crystal & space group & theory & result \\
\hline
TmAgSn & P-62m, hexagonal & DFT (r2SCAN) & elastic constant (C11) 132 GPa; elastic constant (C12) 47.2 GPa; elastic constant (C13) 64.2 GPa; elastic constant (C33) 134 GPa; elastic constant (C44) 54.9 GPa \\
C8H8CdN6S2 & P21/c, monoclinic & r²SCAN+rVV10 & mean Bader charge (Cd) 1.28 e; mean Bader charge (C) 0.61 e; mean Bader charge (N) -1.35 e; mean Bader charge (H) 0.22 e; mean Bader charge (S) 0.13 e \\
HfMnIr2 & Fm-3m, cubic & DFT (r2SCAN) & sizes of spin moments (with spin-orbit coupling, Mn) 4.08 μB; sizes of spin moments (with spin-orbit coupling, Ir) 0.42 μB; net spin moment (with spin-orbit coupling) 4.98 μB per formula unit \\
K2TeI2Cl4 & I4/m & r²SCAN+rVV10 & electrons per atom (filled shells, K 3p) 6.0; band centre from the valence band top (filled shells, K 3p) -12.79 eV; electrons per atom (filled shells, Te 5s) 2.0; band centre from the valence band top (filled shells, Te 5s) -10.98 eV; electrons per atom (filled shells, Te 5p) 2.8; electrons per atom (filled shells, I 5p) 5.3 \\
TiVGe & I4/mmm, tetragonal & DFT (r2SCAN) & quadrupole coupling size (V) 1.78 MHz; highest NQR line (V) 0.382 MHz; field gradient Vzz (Ge) -1.80 ×10²¹ V/m²; field gradient's asymmetry (Ge) 0.00; quadrupole coupling size (Ge) 8.53 MHz; highest NQR line (Ge) 1.42 MHz \\
Rb2CrCl4 & I4/mmm, tetragonal & r²SCAN+U+rVV10 & log moment slope with log volume 0.06; hydrostatic bulk modulus 26.2 GPa \\
Sc3Au3Sb4 & I-43d, cubic & DFT (r2SCAN) & quadrupole coupling size (Sb) 257 MHz; highest NQR line (Sb) 77.2 MHz \\
Ni8ZnGe2 & C2/m, monoclinic & DFT (r2SCAN) & reflectance (450 nm) 49 %; reflectance (550 nm) 56 %; reflectance (633 nm) 61 %; reflectance (650 nm) 62 % \\